Simulation summary

| crystal | symmetry | functional | result |
|---|---|---|---|
| C11H14BrKN4O2Pt | C2/m, #12 | r2SCAN+rVV10 | K 3p PDOS per atom integrated over occupied states 6.0; band center ε_3p − E_VBM of occupied K states -12.20 eV; Pt 5d PDOS per atom integrated over occupied states 8.4; band center ε_5d − E_VBM of occupied Pt states -2.44 eV; C 2p PDOS per atom integrated over occupied states 2.7; band center ε_2p − E_VBM of occupied C states -6.05 eV |
| Ag2Cs2PaTe4 | C2/m, #12 | r2SCAN+rVV10 | Cs 5p PDOS per atom integrated over occupied states 6.0; band center ε_5p − E_VBM of occupied Cs states -9.28 eV; Ag 4d PDOS per atom integrated over occupied states 9.9; band center ε_4d − E_VBM of occupied Ag states -4.34 eV; Pa 6d PDOS per atom integrated over occupied states 2.5; Pa 5f PDOS per atom integrated over occupied states 1.9 |
| MgPd5Y4 | P4/mmm, #123 | r²SCAN | Y 4d PDOS per atom integrated over occupied states 2.0; centroid of the occupied Y 4d PDOS (EF = 0) -2.47 eV; Pd 4d PDOS per atom integrated over occupied states 9.3; centroid of the occupied Pd 4d PDOS (EF = 0) -3.35 eV |
| Al2CaIn2Ir | Pmma, #51 | r²SCAN | Ir 5d PDOS per atom integrated over occupied states 8.2; centroid of the occupied Ir 5d PDOS (EF = 0) -3.18 eV; In 5s PDOS per atom integrated over occupied states 1.1; centroid of the occupied In 5s PDOS (EF = 0) -5.76 eV; In 5p PDOS per atom integrated over occupied states 2.4; centroid of the occupied In 5p PDOS (EF = 0) -2.78 eV |
| Ca2Rh5Sn4 | Fmmm, #69 | r²SCAN | Rh 4d PDOS per atom integrated over occupied states 8.6; centroid of the occupied Rh 4d PDOS (EF = 0) -2.29 eV; Sn 5s PDOS per atom integrated over occupied states 1.4; centroid of the occupied Sn 5s PDOS (EF = 0) -7.98 eV; Sn 5p PDOS per atom integrated over occupied states 2.7; centroid of the occupied Sn 5p PDOS (EF = 0) -3.33 eV |
| InSn3Zr5 | P63/mcm, #193 | r²SCAN | Sn 5s PDOS per atom integrated over occupied states 1.3; centroid of the occupied Sn 5s PDOS (EF = 0) -7.67 eV; Sn 5p PDOS per atom integrated over occupied states 2.9; centroid of the occupied Sn 5p PDOS (EF = 0) -2.52 eV |
| Ag7Au3Zn | P3m1, #156 | r²SCAN | Ag 4d PDOS per atom integrated over occupied states 9.9; centroid of the occupied Ag 4d PDOS (EF = 0) -4.84 eV; Au 5d PDOS per atom integrated over occupied states 9.8; centroid of the occupied Au 5d PDOS (EF = 0) -4.37 eV; Zn 3d PDOS per atom integrated over occupied states 10; centroid of the occupied Zn 3d PDOS (EF = 0) -7.71 eV |
| PtScZn11 | C2/m, #12 | r²SCAN | Sc 3d PDOS per atom integrated over occupied states 2.3; centroid of the occupied Sc 3d PDOS (EF = 0) -1.59 eV; Pt 5d PDOS per atom integrated over occupied states 9.3; centroid of the occupied Pt 5d PDOS (EF = 0) -3.90 eV; Zn 3d PDOS per atom integrated over occupied states 10; centroid of the occupied Zn 3d PDOS (EF = 0) -7.76 eV |
| Mg9Pd4Sc11 | Cmmm, #65 | r²SCAN | Sc 3d PDOS per atom integrated over occupied states 2.0; centroid of the occupied Sc 3d PDOS (EF = 0) -1.27 eV; Pd 4d PDOS per atom integrated over occupied states 9.3; centroid of the occupied Pd 4d PDOS (EF = 0) -3.74 eV |
| C22H16N2O2 | P-1, #2 | r2SCAN+rVV10 | C 2p PDOS per atom integrated over occupied states 2.7; band center ε_2p − E_VBM of occupied C states -5.72 eV; H 1s PDOS per atom integrated over occupied states 0.6; band center ε_1s − E_VBM of occupied H states -6.51 eV; O 2p PDOS per atom integrated over occupied states 4.7; band center ε_2p − E_VBM of occupied O states -3.78 eV |
| C30H22Cl6N6Pd | P-1, #2 | r2SCAN+rVV10 | H 1s PDOS per atom integrated over occupied states 0.7; band center ε_1s − E_VBM of occupied H states -6.49 eV; Cl 3p PDOS per atom integrated over occupied states 5.1; band center ε_3p − E_VBM of occupied Cl states -3.75 eV |
| Nb3Sn2V4 | P-3m1, #164 | r²SCAN | Sn 5p PDOS per atom integrated over occupied states 3.1; centroid of the occupied Sn 5p PDOS (EF = 0) -3.77 eV |
| CdO3S-II | - | r²SCAN | Cd 4d PDOS per atom integrated over occupied states 10; band center ε_4d − E_VBM of occupied Cd states -6.78 eV; S 3p PDOS per atom integrated over occupied states 2.1; band center ε_3p − E_VBM of occupied S states -5.15 eV; O 2p PDOS per atom integrated over occupied states 5.0; band center ε_2p − E_VBM of occupied O states -3.60 eV |
| Cs2Rb4ZnFeO5 | Cm | r2SCAN+U | Cs 5p PDOS per atom integrated over occupied states 5.9; band center ε_5p − E_VBM of occupied Cs states -9.17 eV; Rb 4p PDOS per atom integrated over occupied states 5.9; band center ε_4p − E_VBM of occupied Rb states -11.09 eV; Zn 3d PDOS per atom integrated over occupied states 9.9; band center ε_3d − E_VBM of occupied Zn states -5.61 eV |
| PaRb4S12U3 | Im-3m, #229 | r2SCAN+rVV10 | Rb 4p PDOS per atom integrated over occupied states 6.0; band center ε_4p − E_VBM of occupied Rb states -10.13 eV; Pa 6d PDOS per atom integrated over occupied states 2.8; Pa 5f PDOS per atom integrated over occupied states 1.7; band center ε_5f − E_VBM of occupied Pa states -1.65 eV; U 6d PDOS per atom integrated over occupied states 2.7 |
| AgAlCuZr | F-43m, #216 | r²SCAN | Zr 4d PDOS per atom integrated over occupied states 3.3; centroid of the occupied Zr 4d PDOS (EF = 0) -2.76 eV; Cu 3d PDOS per atom integrated over occupied states 9.7; centroid of the occupied Cu 3d PDOS (EF = 0) -3.65 eV; Ag 4d PDOS per atom integrated over occupied states 9.7; centroid of the occupied Ag 4d PDOS (EF = 0) -6.23 eV |
| Sn(SeO3)2 | R3 | r2SCAN+rVV10 | O 2p PDOS per atom integrated over occupied states 4.9; band center ε_2p − E_VBM of occupied O states -2.73 eV |
| Ba2HfO6Pd | Fm-3m, #225 | r²SCAN | O 2p PDOS per atom integrated over occupied states 5.1; band center ε_2p − E_VBM of occupied O states -2.14 eV |
| AgAuSb4 | P2/m, #10 | r2SCAN+rVV10 | Sb 5p PDOS per atom integrated over occupied states 3.3; centroid of the occupied Sb 5p PDOS (EF = 0) -3.20 eV |
| Co2Ge2U | I4/mmm, #139 | r²SCAN | U 6d PDOS per atom integrated over occupied states 2.8; centroid of the occupied U 6d PDOS (EF = 0) -3.08 eV; U 5f PDOS per atom integrated over occupied states 2.9; centroid of the occupied U 5f PDOS (EF = 0) -0.81 eV; Co 3d PDOS per atom integrated over occupied states 7.9; centroid of the occupied Co 3d PDOS (EF = 0) -2.05 eV |
| F2HgI2Rb2 | I4/mmm, #139 | r2SCAN+rVV10 | F 2p PDOS per atom integrated over occupied states 5.8; band center ε_2p − E_VBM of occupied F states -2.38 eV |
| GaTe | C2/m | r2SCAN+rVV10 | Ga 4s PDOS per atom integrated over occupied states 1.2; band center ε_4s − E_VBM of occupied Ga states -6.84 eV; Ga 4p PDOS per atom integrated over occupied states 1.9; Te 5s PDOS per atom integrated over occupied states 1.7; band center ε_5s − E_VBM of occupied Te states -11.26 eV; Te 5p PDOS per atom integrated over occupied states 4.2 |
| C3H10I3NO3Pb | C2, #5 | r2SCAN+rVV10 | I 5p PDOS per atom integrated over occupied states 5.4; band center ε_5p − E_VBM of occupied I states -1.26 eV |
| Ga4NiRh5 | P4/mmm, #123 | r²SCAN | Ga 4p PDOS per atom integrated over occupied states 2.1; centroid of the occupied Ga 4p PDOS (EF = 0) -4.76 eV |